First-principles data

PBEsol gives La2Fe2Si2C in C2/m a volume of 17.1 Å³/atom.

r2SCAN gives V2MoCr in Immm a volume of 13.2 Å³/atom.

PBEsol gives ordered Ga0.4Al0.6P0.6As0.4 in R3m (+1% biaxial strain in the (0001) plane) a volume of 21.6 Å³/atom.

r2SCAN gives ScSn2 in Cmcm a volume of 23.6 Å³/atom.

PET-MAD-S 1.6 (machine-learned potential) predicts that Nb4AsP3 in Pmm2 (-1.5% biaxial strain in the (001) plane) has a volume of 16.1 Å³/atom.

r2SCAN+D3(BJ) gives hafnium ditelluride in P-3m1 (at 1 GPa) a volume of 29.7 Å³/atom.

PBEsol gives Y3InN in Pm-3m a volume of 21.6 Å³/atom.

SevenNet-l3i5+D3(BJ) (machine-learned potential) predicts that MgCd3Hg2S6 in P3m1 has a volume of 25.0 Å³/atom.